DFT results

DFT-r2SCAN run on BaAl2Te4 (P4/nbm), (1 0 1) facet, 13.1 Å slab finished: specific surface energy = 0.47 J/m²
r²SCAN+rVV10 run on SrFeO2Cl (C2/m), neutral H interstitial, 30-atom cell, from the pure elements (remark: not the ground state; doubtful: it includes the strain energy of another functional's geometry) finished: E_form = 0.12 eV
DFT-HSE06 run on Pd5CuGa6 (Cmmm), (010) surface, 13.0 Å film finished: WF = 4.76 eV
DFT-r2SCAN run on Sc4Pd2AuAg (R-3m) finished: cell length a = 4.735 Å, cell parameter along the c axis = 23.25 Å